{"formula": "bilayer TaPd2Te3", "xc": "r²SCAN+rVV10", "interlayer normal stiffness [GPa/nm]": 60.7, "shear stiffness Ks [GPa/nm]": 19.5, "vertical distance between the layers' facing surface atoms [Å]": 2.96}
{"formula": "bilayer Mn3Te4", "xc": "r²SCAN+rVV10", "interlayer normal stiffness [GPa/nm]": 60.4, "shear stiffness Ks [GPa/nm]": 13.6, "vertical distance between the layers' facing surface atoms [Å]": 2.76}
{"formula": "bilayer Ti2PSe2", "xc": "r²SCAN+rVV10", "interlayer normal stiffness [GPa/nm]": 67.1, "shear stiffness Ks [GPa/nm]": 20.4, "vertical distance between the layers' facing surface atoms [Å]": 3.04}
{"formula": "bilayer CrSBr", "xc": "r²SCAN+rVV10", "remark": "this method failed a lab check: normal stiffness", "interlayer normal stiffness [GPa/nm]": 31.4}
{"formula": "bilayer TaFe2Te2", "xc": "r²SCAN+rVV10", "interlayer normal stiffness [GPa/nm]": 54.0, "vertical distance between the layers' facing surface atoms [Å]": 3.40}
{"formula": "bilayer Nb2AgTe4", "xc": "r²SCAN+rVV10", "interlayer normal stiffness [GPa/nm]": 66.1, "shear stiffness Ks [GPa/nm]": 9.74, "vertical distance between the layers' facing surface atoms [Å]": 3.34}
{"formula": "bilayer BiSe2", "xc": "r²SCAN+rVV10", "interlayer normal stiffness [GPa/nm]": 50.7, "shear stiffness Ks [GPa/nm]": 13.0, "vertical distance between the layers' facing surface atoms [Å]": 1.80}
{"formula": "bilayer GeAs2", "xc": "r²SCAN+rVV10", "remark": "this method failed a lab check: normal stiffness", "interlayer normal stiffness [GPa/nm]": 50.1}
{"formula": "bilayer Sr2CoO2Br2", "xc": "r²SCAN+rVV10", "remark": "this method failed a lab check: normal stiffness", "interlayer normal stiffness [GPa/nm]": 48.0}
{"formula": "bilayer AcTe3", "xc": "r²SCAN+rVV10", "interlayer normal stiffness [GPa/nm]": 43.1, "shear stiffness Ks [GPa/nm]": 11.7, "vertical distance between the layers' facing surface atoms [Å]": 3.76}
{"formula": "bilayer FeBr3", "xc": "r²SCAN+rVV10", "remark": "this method failed a lab check: normal stiffness", "interlayer normal stiffness [GPa/nm]": 44.0}
{"formula": "bilayer TaRuTe4", "xc": "r²SCAN+rVV10", "interlayer normal stiffness [GPa/nm]": 43.7, "shear stiffness Ks [GPa/nm]": 19.4, "vertical distance between the layers' facing surface atoms [Å]": 2.78}